First-principles data

transition-state theory with Eckart tunneling on PW6B95-D3(BJ)//ωB97X-D3(BJ) gives the formation of MoO(SiH2ClO)ClI2 from MoO2I2 and SiH2Cl2 via gas-phase addition (remark: not checked against measurements; may be far slower at low pressure) a log10 of the rate constant in cm³ molecule⁻¹ s⁻¹ (100 °C, high-pressure limit) of -24.3, a log10 of the rate constant in cm³ molecule⁻¹ s⁻¹ (200 °C, high-pressure limit) of -22.4, a log10 of the rate constant in cm³ molecule⁻¹ s⁻¹ (300 °C, high-pressure limit) of -21.2 and a log10 of the rate constant in cm³ molecule⁻¹ s⁻¹ (400 °C, high-pressure limit) of -20.3.
transition-state theory with Eckart tunneling on ωB97M-V//ωB97X-D3(BJ) predicts that the gas-phase reaction HfCpCl3 + SiH(OSiH3)3 → HfHCpCl2 + SiCl(OSiH3)3 (second reactant: a molecular model of a hydride; surface modeled: silica) (remark: not checked against measurements; another of the model's groups binds in the highest saddle, which may lie too low) has a log10 of the rate constant in cm³ molecule⁻¹ s⁻¹ (100 °C, high-pressure limit) of -27.5, a log10 of the rate constant in cm³ molecule⁻¹ s⁻¹ (200 °C, high-pressure limit) of -25.4, a log10 of the rate constant in cm³ molecule⁻¹ s⁻¹ (300 °C, high-pressure limit) of -24.0 and a log10 of the rate constant in cm³ molecule⁻¹ s⁻¹ (400 °C, high-pressure limit) of -23.0.
transition-state theory with Eckart tunneling on PBE0-D3(BJ)//ωB97X-D3(BJ) predicts that the gas-phase protolysis CoCp(CO)2 + HI → CoI(CO)2 + CpH (remark: the same calculation in ωB97M-V missed its lab check on rates; needs a change of spin, so may be far slower) has a log10 of the rate constant in cm³ molecule⁻¹ s⁻¹ (100 °C, triplet path, high-pressure limit) of -19.3, a log10 of the rate constant in cm³ molecule⁻¹ s⁻¹ (200 °C, triplet path, high-pressure limit) of -17.8, a log10 of the rate constant in cm³ molecule⁻¹ s⁻¹ (300 °C, triplet path, high-pressure limit) of -16.8 and a log10 of the rate constant in cm³ molecule⁻¹ s⁻¹ (400 °C, triplet path, high-pressure limit) of -16.1.
transition-state theory with Eckart tunneling on PBE0-D3(BJ)//ωB97X-D3(BJ) gives the gas-phase abstraction Ni(dmap)2 + H → Ni(CH3N(CH3)CH2CH(CH2)O)(dmap) + H2 (dmap: 1-dimethylamino-2-propoxide) (remark: not checked against measurements; spin-contaminated) a log10 of the rate constant in cm³ molecule⁻¹ s⁻¹ (100 °C, high-pressure limit) of -14.0, a log10 of the rate constant in cm³ molecule⁻¹ s⁻¹ (200 °C, high-pressure limit) of -13.3, a log10 of the rate constant in cm³ molecule⁻¹ s⁻¹ (300 °C, high-pressure limit) of -12.8 and a log10 of the rate constant in cm³ molecule⁻¹ s⁻¹ (400 °C, high-pressure limit) of -12.4.
transition-state theory with Eckart tunneling on CCSD(T)//ωB97X-D3(BJ) (ωB97X-V for some structures) gives the gas-phase oxygen atom transfer (OAT) reaction of Ru(C6H6) with N2O forming RuO(C6H6) and N2 (remark: the same calculation in ωB97M-V missed its lab check on rates; needs a change of spin, so may be far slower; overstated, as the saddle lies below the reactants; a path in another spin may be far faster; its basis overbinds saddles with such heavy atoms, so the barrier is probably too low) a log10 of the rate constant in cm³ molecule⁻¹ s⁻¹ (100 °C, singlet path, high-pressure limit) of -9.7, a log10 of the rate constant in cm³ molecule⁻¹ s⁻¹ (200 °C, singlet path, high-pressure limit) of -10.4, a log10 of the rate constant in cm³ molecule⁻¹ s⁻¹ (300 °C, singlet path, high-pressure limit) of -11.0 and a log10 of the rate constant in cm³ molecule⁻¹ s⁻¹ (400 °C, singlet path, high-pressure limit) of -11.4.
transition-state theory with Eckart tunneling on ωB97M-V//ωB97X-D3(BJ) (ωB97X-V for some structures) gives the gas-phase oxidative addition MoCp(CO)(NO) + SiH2Cl2 → Mo(SiH2Cl)CpCl(CO)(NO) (remark: this method missed its lab check on rates; overstated, as the saddle lies below the reactants; may be far slower at low pressure) a log10 of the rate constant in cm³ molecule⁻¹ s⁻¹ (100 °C, high-pressure limit) of -9.6, a log10 of the rate constant in cm³ molecule⁻¹ s⁻¹ (200 °C, high-pressure limit) of -9.7, a log10 of the rate constant in cm³ molecule⁻¹ s⁻¹ (300 °C, high-pressure limit) of -10.5 and a log10 of the rate constant in cm³ molecule⁻¹ s⁻¹ (400 °C, high-pressure limit) of -11.2.
transition-state theory with Eckart tunneling on PW6B95-D3(BJ)//ωB97X-D3(BJ) predicts that the gas-phase reaction CH3CH2SH + cyclo[OSiH2OSiH2] → CH3CH2SSiH2OSiH2OH (second reactant: a molecular model of a siloxane ring of two Si; surface modeled: silica) (remark: not checked against measurements) has a log10 of the rate constant in cm³ molecule⁻¹ s⁻¹ (100 °C, high-pressure limit) of -25.3, a log10 of the rate constant in cm³ molecule⁻¹ s⁻¹ (200 °C, high-pressure limit) of -23.1, a log10 of the rate constant in cm³ molecule⁻¹ s⁻¹ (300 °C, high-pressure limit) of -21.6 and a log10 of the rate constant in cm³ molecule⁻¹ s⁻¹ (400 °C, high-pressure limit) of -20.5.
transition-state theory with Eckart tunneling on r2SCAN-D4//ωB97X-D3(BJ) gives the gas-phase addition MoO2(acac)2 + HCl → MoO(acac)2(OH)Cl (acac: acetylacetonate) (remark: not checked against measurements; part of the path wasn't followed, so the barrier may be higher; may be far slower at low pressure) a log10 of the rate constant in cm³ molecule⁻¹ s⁻¹ (100 °C, high-pressure limit) of -21.8, a log10 of the rate constant in cm³ molecule⁻¹ s⁻¹ (200 °C, high-pressure limit) of -20.2, a log10 of the rate constant in cm³ molecule⁻¹ s⁻¹ (300 °C, high-pressure limit) of -19.1 and a log10 of the rate constant in cm³ molecule⁻¹ s⁻¹ (400 °C, high-pressure limit) of -18.4.
transition-state theory with Eckart tunneling on PBE0-D3(BJ)//ωB97X-D3(BJ) predicts that the gas-phase reaction MoH2Cp2 + Si(NH2)4 → MoH2(NHSi(NH2)3)Cp + CpH (second reactant: a molecular model of an amino group; surface modeled: silicon nitride) (remark: not checked against measurements; another of the model's groups binds in the highest saddle, which may lie too low) has a log10 of the rate constant in cm³ molecule⁻¹ s⁻¹ (100 °C, high-pressure limit) of -37.4, a log10 of the rate constant in cm³ molecule⁻¹ s⁻¹ (200 °C, high-pressure limit) of -32.8, a log10 of the rate constant in cm³ molecule⁻¹ s⁻¹ (300 °C, high-pressure limit) of -29.7 and a log10 of the rate constant in cm³ molecule⁻¹ s⁻¹ (400 °C, high-pressure limit) of -27.6.
transition-state theory with Eckart tunneling on PW6B95-D3(BJ)//ωB97X-D3(BJ) gives the gas-phase silylation Ta((CH3)3CN)(N(CH3)2)3 + SiH4 → Ta((CH3)3CN)(N(CH3)2)2(SiH3) + HN(CH3)2 (remark: not checked against measurements) a log10 of the rate constant in cm³ molecule⁻¹ s⁻¹ (100 °C, high-pressure limit) of -29.7, a log10 of the rate constant in cm³ molecule⁻¹ s⁻¹ (200 °C, high-pressure limit) of -26.1, a log10 of the rate constant in cm³ molecule⁻¹ s⁻¹ (300 °C, high-pressure limit) of -23.7 and a log10 of the rate constant in cm³ molecule⁻¹ s⁻¹ (400 °C, high-pressure limit) of -21.9.
transition-state theory with Eckart tunneling on CCSD(T)//ωB97X-D3(BJ) gives the gas-phase reaction AlH(CH3)2 + N2H4 → Al(NH2NH)(CH3)2 + H2 (remark: the same calculation in ωB97M-V missed its lab check on rates) a log10 of the rate constant in cm³ molecule⁻¹ s⁻¹ (100 °C, high-pressure limit) of -15.1, a log10 of the rate constant in cm³ molecule⁻¹ s⁻¹ (200 °C, high-pressure limit) of -14.9, a log10 of the rate constant in cm³ molecule⁻¹ s⁻¹ (300 °C, high-pressure limit) of -14.7 and a log10 of the rate constant in cm³ molecule⁻¹ s⁻¹ (400 °C, high-pressure limit) of -14.5.
transition-state theory with Eckart tunneling on PW6B95-D3(BJ)//ωB97X-D3(BJ) predicts that the gas-phase reaction HfCpCl3 + Si(OH)2(OSiH3)2 → Hf(OSi(OH)(OSiH3)2)Cl3 + CpH (second reactant: a molecular model of a geminal silanol; surface modeled: silica) (remark: not checked against measurements; another of the model's groups binds in the highest saddle, which may lie too low; part of the path wasn't followed, so the barrier may be higher) has a log10 of the rate constant in cm³ molecule⁻¹ s⁻¹ (100 °C, high-pressure limit) of -23.7, a log10 of the rate constant in cm³ molecule⁻¹ s⁻¹ (200 °C, high-pressure limit) of -22.6, a log10 of the rate constant in cm³ molecule⁻¹ s⁻¹ (300 °C, high-pressure limit) of -21.8 and a log10 of the rate constant in cm³ molecule⁻¹ s⁻¹ (400 °C, high-pressure limit) of -21.2.
transition-state theory with Eckart tunneling on CCSD(T)//ωB97X-D3(BJ) gives the reaction AlF3(g) + SiH4(g) → Al(SiH3)F2(g) + HF(g) (remark: not checked against measurements) a log10 of the rate constant in cm³ molecule⁻¹ s⁻¹ (100 °C, high-pressure limit) of -36.0, a log10 of the rate constant in cm³ molecule⁻¹ s⁻¹ (200 °C, high-pressure limit) of -31.0, a log10 of the rate constant in cm³ molecule⁻¹ s⁻¹ (300 °C, high-pressure limit) of -27.6 and a log10 of the rate constant in cm³ molecule⁻¹ s⁻¹ (400 °C, high-pressure limit) of -25.2.
transition-state theory with Eckart tunneling on PW6B95-D3(BJ)//ωB97X-D3(BJ) gives the abstraction MoO2Br2(g) + SiCl3(g) → MoO2Br(g) + SiBrCl3(g) (remark: not checked against measurements; overstated, as the saddle lies below the reactants) a log10 of the rate constant in cm³ molecule⁻¹ s⁻¹ (100 °C, high-pressure limit) of -13.4, a log10 of the rate constant in cm³ molecule⁻¹ s⁻¹ (200 °C, high-pressure limit) of -13.8, a log10 of the rate constant in cm³ molecule⁻¹ s⁻¹ (300 °C, high-pressure limit) of -14.0 and a log10 of the rate constant in cm³ molecule⁻¹ s⁻¹ (400 °C, high-pressure limit) of -14.2.
transition-state theory with Eckart tunneling on ωB97M-V//ωB97X-D3(BJ) gives the formation of Mo(HCOO)(OH)F2 from MoO2F2 and HCHO via gas-phase addition (remark: not checked against measurements; needs a change of spin, so may be far slower; may be far slower at low pressure) a log10 of the rate constant in cm³ molecule⁻¹ s⁻¹ (100 °C, singlet path, high-pressure limit) of -40.8, a log10 of the rate constant in cm³ molecule⁻¹ s⁻¹ (200 °C, singlet path, high-pressure limit) of -35.8, a log10 of the rate constant in cm³ molecule⁻¹ s⁻¹ (300 °C, singlet path, high-pressure limit) of -32.3 and a log10 of the rate constant in cm³ molecule⁻¹ s⁻¹ (400 °C, singlet path, high-pressure limit) of -29.8.
transition-state theory with Eckart tunneling on PW6B95-D3(BJ)//ωB97X-D3(BJ) gives the homogeneous gas reaction in which IrH(CO)3 oxidatively adds NH3 to afford IrH2(NH2)(CO)3 (remark: the same calculation in ωB97M-V missed its lab check on rates; may be far slower at low pressure) a log10 of the rate constant in cm³ molecule⁻¹ s⁻¹ (100 °C, high-pressure limit) of -32.6, a log10 of the rate constant in cm³ molecule⁻¹ s⁻¹ (200 °C, high-pressure limit) of -28.6, a log10 of the rate constant in cm³ molecule⁻¹ s⁻¹ (300 °C, high-pressure limit) of -25.9 and a log10 of the rate constant in cm³ molecule⁻¹ s⁻¹ (400 °C, high-pressure limit) of -24.0.
transition-state theory with Eckart tunneling on PBE0-D3(BJ)//ωB97X-D3(BJ) gives the gas-phase ligand exchange Pt(MeCp)(CH3)3 + SiH2Cl2 → PtH(MeCp)(CH3)2 + SiHCl2CH3 (remark: not checked against measurements; part of the path wasn't followed, so the barrier may be higher) a log10 of the rate constant in cm³ molecule⁻¹ s⁻¹ (100 °C, high-pressure limit) of -35.0, a log10 of the rate constant in cm³ molecule⁻¹ s⁻¹ (200 °C, high-pressure limit) of -31.0, a log10 of the rate constant in cm³ molecule⁻¹ s⁻¹ (300 °C, high-pressure limit) of -28.4 and a log10 of the rate constant in cm³ molecule⁻¹ s⁻¹ (400 °C, high-pressure limit) of -26.5.
transition-state theory with Eckart tunneling on CCSD(T)//ωB97X-D3(BJ) predicts that the gas-phase addition CrO2Cl2 + CH3OH → CrO(CH3O)(OH)Cl2 (remark: not checked against measurements; may be far slower at low pressure; its basis overbinds saddles with such heavy atoms, so the barrier is probably too low) has a log10 of the rate constant in cm³ molecule⁻¹ s⁻¹ (100 °C, high-pressure limit) of -33.9, a log10 of the rate constant in cm³ molecule⁻¹ s⁻¹ (200 °C, high-pressure limit) of -29.9, a log10 of the rate constant in cm³ molecule⁻¹ s⁻¹ (300 °C, high-pressure limit) of -27.2 and a log10 of the rate constant in cm³ molecule⁻¹ s⁻¹ (400 °C, high-pressure limit) of -25.3.
transition-state theory with Eckart tunneling on PBE0-D3(BJ)//ωB97X-D3(BJ) gives the gas-phase ligand exchange WH2Cp2 + SiH2Cl2 → WHCp2Cl + SiH3Cl (remark: not checked against measurements) a log10 of the rate constant in cm³ molecule⁻¹ s⁻¹ (100 °C, high-pressure limit) of -33.5, a log10 of the rate constant in cm³ molecule⁻¹ s⁻¹ (200 °C, high-pressure limit) of -29.5, a log10 of the rate constant in cm³ molecule⁻¹ s⁻¹ (300 °C, high-pressure limit) of -26.8 and a log10 of the rate constant in cm³ molecule⁻¹ s⁻¹ (400 °C, high-pressure limit) of -25.0.
transition-state theory with Eckart tunneling on PW6B95-D3(BJ)//ωB97X-D3(BJ) predicts that the gas-phase reaction Mo(CO)5 + Si(NH2)4 → MoH(NHSi(NH2)3)(CO)5 (second reactant: a molecular model of an amino group; surface modeled: silicon nitride) (remark: not checked against measurements; the pair has a much lower bound form, so the molecule may stay on the site instead) has a log10 of the rate constant in cm³ molecule⁻¹ s⁻¹ (100 °C, high-pressure limit) of -28.6, a log10 of the rate constant in cm³ molecule⁻¹ s⁻¹ (200 °C, high-pressure limit) of -25.7, a log10 of the rate constant in cm³ molecule⁻¹ s⁻¹ (300 °C, high-pressure limit) of -23.7 and a log10 of the rate constant in cm³ molecule⁻¹ s⁻¹ (400 °C, high-pressure limit) of -22.4.
transition-state theory with Eckart tunneling on ωB97M-V//ωB97X-D3(BJ) predicts that the gas-phase silylation TaCl5 + SiH4 → Ta(SiH3)Cl4 + HCl (remark: not checked against measurements) has a log10 of the rate constant in cm³ molecule⁻¹ s⁻¹ (100 °C, high-pressure limit) of -33.6, a log10 of the rate constant in cm³ molecule⁻¹ s⁻¹ (200 °C, high-pressure limit) of -29.1, a log10 of the rate constant in cm³ molecule⁻¹ s⁻¹ (300 °C, high-pressure limit) of -26.1 and a log10 of the rate constant in cm³ molecule⁻¹ s⁻¹ (400 °C, high-pressure limit) of -23.9.
transition-state theory with Eckart tunneling on PBE0-D3(BJ)//ωB97X-D3(BJ) predicts that the gas-phase reaction HfCp2Cl2 + Si(OH)(CH3)(OSiH3)2 → Hf(OSi(CH3)(OSiH3)2)CpCl2 + CpH (second reactant: a molecular model of a silanol beside a methyl; surface modeled: a low-k organosilicate) (remark: not checked against measurements) has a log10 of the rate constant in cm³ molecule⁻¹ s⁻¹ (100 °C, high-pressure limit) of -22.9, a log10 of the rate constant in cm³ molecule⁻¹ s⁻¹ (200 °C, high-pressure limit) of -21.8, a log10 of the rate constant in cm³ molecule⁻¹ s⁻¹ (300 °C, high-pressure limit) of -21.1 and a log10 of the rate constant in cm³ molecule⁻¹ s⁻¹ (400 °C, high-pressure limit) of -20.5.
transition-state theory with Eckart tunneling on r2SCAN-D4//ωB97X-D3(BJ) gives the gas-phase reaction Hf(CH3O)(MeCp)2(CH3) + cyclo[NHSiH2NHSiH2] → Hf(cyclo[NSiH2NHSiH2])(CH3O)(MeCp)2 + CH4 (second reactant: a molecular model of a silazane ring of two Si; surface modeled: silicon nitride) (remark: not checked against measurements; a structure keeps a stray imaginary mode) a log10 of the rate constant in cm³ molecule⁻¹ s⁻¹ (100 °C, high-pressure limit) of -24.1, a log10 of the rate constant in cm³ molecule⁻¹ s⁻¹ (200 °C, high-pressure limit) of -22.6, a log10 of the rate constant in cm³ molecule⁻¹ s⁻¹ (300 °C, high-pressure limit) of -21.5 and a log10 of the rate constant in cm³ molecule⁻¹ s⁻¹ (400 °C, high-pressure limit) of -20.7.
transition-state theory with Eckart tunneling on PW6B95-D3(BJ)//ωB97X-D3(BJ) (ωB97X-V for some structures) gives the gas-phase reaction WF6 + HCOOH → W(HCOO)F5 + HF (remark: the same calculation in ωB97M-V missed its lab check on rates) a log10 of the rate constant in cm³ molecule⁻¹ s⁻¹ (100 °C, high-pressure limit) of -22.5, a log10 of the rate constant in cm³ molecule⁻¹ s⁻¹ (200 °C, high-pressure limit) of -20.7, a log10 of the rate constant in cm³ molecule⁻¹ s⁻¹ (300 °C, high-pressure limit) of -19.5 and a log10 of the rate constant in cm³ molecule⁻¹ s⁻¹ (400 °C, high-pressure limit) of -18.6.